DFT results

r2SCAN run on Zr-Pd-Ag compound ZrPd2Ag (space group P4/mmm), neutral Zr antisite on the Pd site (ZrPd), 32-atom cell finished: density of states within about 0.4 eV of the Fermi level = 0.518 states/eV per atom